Task: estimate the r²SCAN+rVV10 result for Mg at the coincidence interface between Rh(111) and bilayer graphene (1 solute atom/0.81 nm², supercell matching 13:16 surface cells, rotation θ = 13.9°, ε(graphene) = -1.6%, -1.6%) (remark: not checked against measurements; an idealized interface, with no sites tried inside the graphene; the host has moments that may be an artifact).
Answer: free-surface segregation energy from a substitutional site in bulk Rh (negative if bound) (solute on the graphene fracture surface) 2.39 eV